DFT results

PET-OMat-S+D3(BJ) (machine-learned potential) gives trigonal ordered MoS1.5Te0.5 (No. 156) a lowest optical phonon at the zone centre (negative if imaginary) of 30.65 cm⁻¹.

PBE gives Al2PAs (P-4m2) a lowest optical phonon at the zone centre (negative if imaginary) of 120.9 cm⁻¹, a mean electronic relative permittivity of 8.798 and a long-wavelength refractive index (mean over directions) of 2.966.

LAK predicts that spinel N4Sn3 (No. 227) (remark: doubtful: it includes the strain energy of another functional's geometry) has an energy relative to the P63/m structure of -82.09 meV/atom.

GFN1-xTB (tight binding) predicts that AlB3N2P2 (P3m1) (at 1 GPa) has a calculated band gap of 0.00 eV.

PBEsol predicts that monoclinic ordered Rb0.5Li0.5F (No. 15) (+2% strain applied along the [100] axis) has an electron effective mass of 0.54 m_e.

BLYP predicts that trigonal ordered Cd0.5Zn0.5Te (No. 156) has a lowest optical phonon at the zone centre (negative if imaginary) of 37.66 cm⁻¹.

r2SCAN predicts that tetragonal CGeO4 (No. 125) (remark: doubtful) has a density of states within about 0.4 eV of the Fermi level of 0.245 states/eV per atom.

PET-OMAD-S (machine-learned potential) predicts that trigonal intermetallic Ag2CuIn (No. 156) has a formation energy of 0.13 eV/atom.

AM05 gives trigonal C2HfSi (No. 156) (+2% strain applied along the [0001] axis) a calculated smallest direct gap of 1.107 eV.

vdW-DF-cx predicts that rhombohedral Li2SnWO6 (lithium tin tungsten oxide) (No. 146) has a volume of 10.7 Å³/atom.

PBEsol gives MnFe2Ni3 (Pmmm) a magnetic moment of 1.33 μB/atom.

SevenNet-0 (machine-learned potential) predicts that Y2C3 (I-43d) (+2.25% biaxial strain in the (001) plane) has an energy relative to the unstrained cell of 9.837 meV/atom and a mean in-plane stress, positive in tension of 4.859 GPa.

rev-vdW-DF2 predicts that rhombohedral C5GePb4 (No. 160) has a density of 7.966 g/cm³, a mean distance to the nearest neighbour of 1.939 Å, a lattice constant a of 3.528 Å, a lattice constant c of 55.77 Å and a mean distance from the Pb site to its first shell of neighbours of 2.455 Å.

Stillinger-Weber (force field) predicts that trigonal ordered CdS0.25Se0.5Te0.25 (No. 156) has a volume of 28.4 Å³/atom.

PBEsol gives monoclinic ordered Hg0.25Zn0.75S (No. 6) (at p = 1.5 GPa) (remark: doubtful) a static dielectric constant of 10.6.

PBEsol predicts that tetragonal LaYAl2O6 (lanthanum yttrium aluminum oxide) (No. 123) has a formation energy of -3.39 eV/atom.

SevenNet-0 (machine-learned potential) predicts that orthorhombic AlGa2NP2 (No. 44) (at p = 20 GPa) (remark: without LO-TO splitting) has a highest zone-center phonon of 594 cm-1.

PBEsol gives Pb4C3Ge (P-4m2) (+1.5% biaxial strain in the (001) plane) a mean in-plane stress, positive in tension of 1.423 GPa.

LDA predicts that rhombohedral MgCdZn4S6 (magnesium cadmium zinc sulfide) (No. 160) has a volume of 20.0 Å³/atom.

HSE06@PBE gives MgSe2O5 (C2/c) a calculated band gap of 4.69 eV.

PBE gives orthorhombic BaPdO2 (barium palladium oxide) (No. 74) (at the lattice parameters of PbPdO2) (remark: doubtful) a mean distance from the Ba site to its 4 nearest neighbours of 2.484 Å.

r²SCAN0 predicts that orthorhombic GaS2SbTe (No. 44) has a calculated band gap of 1.03 eV.

SevenNet-l3i5+D3(BJ) (machine-learned potential) predicts that ZrTi3O8 (P2/m) (-1% biaxial strain in the (010) plane) has a volume of 11.0 Å³/atom.

r2SCAN predicts that monoclinic intermetallic NbMoPt2 (No. 6) (+1% isotropic strain within the (001) plane) has a calculated band gap of 0.00 eV.